| Crystal | Theory | Remark | Result |
|---|---|---|---|
| In adatom on Al(100) | r2SCAN+rVV10 | this method missed its lab check on barriers | hopping diffusion barrier in the easiest direction 0.305 eV; barrier for exchange with a surface atom 0.549 eV |
| Ge adatom on Ag(111) | r2SCAN+rVV10 | this method missed its lab check on barriers | hopping diffusion barrier in the easiest direction 0.078 eV; barrier for exchange with a surface atom 0.756 eV |
| a single Sb adatom on TiN(111), with a full layer of O in the places of the next N | r2SCAN+rVV10 | this method missed its lab check on barriers; an idealized termination | hopping diffusion barrier in the easiest direction 0.310 eV |
| a single Ta adatom on Au(111) under 1.5% of biaxial compression | RPBE | not checked against measurements; a lower route may have been missed; a lower site may have been missed; the adatom is metastable, as it's lower once it enters or rearranges the surface | hopping diffusion barrier in the easiest direction 0.054 eV; barrier for exchange with a surface atom 0.028 eV |
| a single Si adatom on Pd(111) | r2SCAN+rVV10 | this method missed its lab check on barriers; the slab's magnetism may be an artefact | hopping diffusion barrier in the easiest direction 0.256 eV |
| single W adatom on Ru-substituted Cu(111) (Ru in 1/4 of the top layer) | DFT (PBEsol) | not checked against measurements; the adatom is metastable, as it's lower once it enters or rearranges the surface; the added element's arrangement is assumed | hopping diffusion barrier in the easiest direction 0.419 eV; barrier for exchange with a surface atom 0.972 eV |
| isolated Mn(ads) on biaxially strained Pt(111) (ε = −3%, compressive) | r2SCAN+rVV10 | not checked against measurements | hopping diffusion barrier in the easiest direction 0.130 eV |
| isolated Pt(ads) on biaxially strained Ir(111) (ε = −1.5%, compressive) | RPBE | not checked against measurements | hopping diffusion barrier in the easiest direction 0.250 eV |
| lone Au ad-atom directly on InAs(110), with no layer in between | HSE06//r2SCAN+rVV10 | the same calculation in r2SCAN+rVV10 missed its lab check on barriers; the adatom is metastable, as it's lower once it enters or rearranges the surface; the program warned about an electronic state | hopping diffusion barrier in the easiest direction 0.138 eV |
| vanadium adatom on graphene | DFT (PBEsol) | the same calculation in r2SCAN+rVV10 missed its lab check on barriers; a closer site of lower spin may have been missed | hopping diffusion barrier in the easiest direction 0.368 eV |
| a single Sn adatom on bare CoSi2(111), ending in a Si-Co-Si trilayer | rev-vdW-DF2 | the same calculation in r2SCAN+rVV10 missed its lab check on barriers | hopping diffusion barrier in the easiest direction 0.594 eV |
| individual osmium adatom on the surface of monolayer 1T-HfS₂ | rev-vdW-DF2 | the same calculation in r2SCAN+rVV10 missed its lab check on barriers; assumes that the spin changes freely along the path | hopping diffusion barrier in the easiest direction 0.563 eV |
| lone Ni adatom on pristine Si(100) (asymmetric dimers, p(2×2) periodicity) | r2SCAN+rVV10 | this method missed its lab check on barriers; the search for paths was incomplete; the adatom is metastable, as it's lower once it enters or rearranges the surface; it may sink or react before it hops; it lies within the top layers, so is no ordinary adatom | hopping diffusion barrier in the easiest direction 0.683 eV |
| isolated W adatom on W(110) with 0.25 ML of Au substituted into the surface layer | DFT (PBEsol) | not checked against measurements; the added element's arrangement is assumed | hopping diffusion barrier in the easiest direction 1.723 eV |
| a single Os adatom on Ni(100) | RPBE | the same calculation in r2SCAN+rVV10 missed its lab check on barriers | hopping diffusion barrier in the easiest direction 1.104 eV; barrier for exchange with a surface atom 0.900 eV |
| a single Ir adatom on monolayer MoS2 under 3% of biaxial tension | DFT (PBEsol) | the same calculation in r2SCAN+rVV10 missed its lab check on barriers | hopping diffusion barrier in the easiest direction 0.652 eV |
| Cr adatom on Re(0001) | RPBE | the same calculation in r2SCAN+rVV10 missed its lab check on barriers; functionals disagree on its spin | hopping diffusion barrier in the easiest direction 0.107 eV |